Crystal	Case	Theory	Remark	Average Hf–Hf coordination number	Mean number of N neighbours of Hf	Mean number of Si neighbours of Hf	Mean number of Hf neighbours of N	Mean number of Si neighbours of N	Mean number of Hf neighbours of Si
a-Hf41Si11N48	no spin polarization, coordination shell cut off at Σr_cov + 0.45 Å	DFT (r2SCAN)	a learned potential made the glass	8.65	4.78	1.33	4.07	0.24	5.11